With GGA-PBEsol, we obtain for ZrNbAl4 in F-43m, No. 216 (biaxially strained by +0.5% in the (001) plane) a volume per atom of 16.6 Å³/atom.